Calculated properties

crystal  symmetry  theory  result
CsUO₂(SeO₃)Cl  #14  r²SCAN  Vzz(Cs) -4.15 ×10²¹ V/m²; η of the EFG at Cs 0.50; unsigned quadrupole coupling constant (QCC) of Cs 0.344 MHz; highest pure quadrupole resonance frequency of cesium 0.072 MHz; Vzz(U) 88.3 ×10²¹ V/m²; η of the EFG at U 0.28
SrAg4In2Al  R-3m  r²SCAN  Vzz(Sr) -0.64 ×10²¹ V/m²; η of the EFG at Sr 0.00; unsigned quadrupole coupling constant (QCC) of Sr 4.71 MHz; highest pure quadrupole resonance frequency of strontium 0.785 MHz; Vzz(In) 6.09 ×10²¹ V/m²; η of the EFG at In 0.00
BaAg₂SiTe₃Se  #8  r2SCAN+rVV10  Vzz(Ag) 9.54 ×10²¹ V/m²; η of the EFG at Ag 0.15; Vzz(Ba) 1.82 ×10²¹ V/m²; η of the EFG at Ba 0.69; unsigned quadrupole coupling constant (QCC) of Ba 10.4 MHz; highest pure quadrupole resonance frequency of barium 5.58 MHz
Sr₄YIn₅  #123  r²SCAN  Vzz(Y) 4.73 ×10²¹ V/m²; η of the EFG at Y 0.00